{"formula": "adsorbed O3 on Ru(0001) with preadsorbed CH3 at 5.9 per nm²", "case": "surface cell area 1.02 nm²", "xc": "rev-vdW-DF2", "remark": "this method missed its lab check on clean surfaces; includes a transfer of charge that depends on the cell, and is probably overstated; an adsorbed state may be short-lived; only a state on top of the layer, and a chemisorbed one may have been missed; it may split as it lands", "E_ads (negative if bound) [eV]": -0.93}
{"formula": "OH⁻ attack on a Sc(OH)F(H2O)-NHSc(OH)2(H2O) cluster representing ScN with Sc–N bond rupture in aqueous medium", "case": "hydrolytic pathway, 1 M etchant, 3 added explicit waters", "xc": "PBE0-D3(BJ)/SMD//B3LYP-D4", "remark": "this method missed its lab check; includes the metal's uptake of water; the metal may hold too few waters; forms with a further bridge, which can be much lower, were left out", "Gibbs energy change ΔG for forming the prereaction complex from the separated reactants at 25 °C [kJ mol⁻¹]": -74.8, "relative free energy of the transition state with respect to the separated reactants, Sc-N scission and H transfer at 25 °C [kJ mol⁻¹]": -26.2, "G(product complex) − G(separated reactants) at 25 °C [kJ mol⁻¹]": -128.7}